First-principles data

CrZr2LaN4 in P2_1/m, neutral Cr vacancy (V_{Cr}), cell size N_atoms = 32
functional: HSE06
density of states within about 0.4 eV of the Fermi level: 0.278 states/eV per atom

SnIn3 (111) surface in Pm-3m, film thickness 8.1 Å
functional: r²SCAN
surface energy: 0.31 J/m²

Al2InNP2 (100) surface in I-4m2, film thickness 3.7 Å
functional: TASK
ionization potential: 4.79 eV

WTi3C4 in I4/mmm
functional: r²SCAN
formation energy: -0.85 eV per atom